DFT results

clean TiN(100), RuO4 adsorbed on a full inhibitor layer of 1,2,4-triazole (bound by triazole → C2H2N3* + ½ H2; 5.6 per nm²), supercell area of 1.78 nm² by optB88-vdW//r²SCAN+rVV10 (remark: not checked against measurements) => energy of molecular adsorption, with negative values meaning bound -0.54 eV